First-principles data

With HSE, we obtain for the Ga_{i}^0 defect in La2Cu4Zn3Ga (space group P-4m2) (30-atom supercell) a near-Fermi-level density of states (DOS, window half-width ≈ 0.4 eV) of 0.445 states/eV per atom.

With r²SCAN, we obtain for molybdenum mononitride (MoN) (space group P63/mmc) a cell length a of 2.846 Å and a unit cell dimension c of 11.39 Å.